W2VMoS2Te5Se in P1 by r2SCAN+D3(BJ) => average distance d_avg from V to the 6 nearest atoms 2.591 Å
TaNbVGe2 in Pmc21 by DFT-r2SCAN => average distance d_avg from V to the 6 nearest atoms 2.604 Å
TaTiVSnS8 in P2/m by r2SCAN+D3(BJ) => average distance d_avg from V to the 6 nearest atoms 2.442 Å, average distance d_avg from Ti to the 6 nearest atoms 2.436 Å
Ta3VO10 in P1 by DFT-r2SCAN => average distance d_avg from V to the 6 nearest atoms 1.920 Å
Ta3VIr2Co4 in Amm2 by DFT-r2SCAN => average distance d_avg from V to the 6 nearest atoms 2.392 Å
V3S4 in C2/m by DFT-r2SCAN => average distance d_avg from V to the 6 nearest atoms 2.421 Å
Ta2VO6 in Cm by DFT-r2SCAN => average distance d_avg from V to the 6 nearest atoms 2.087 Å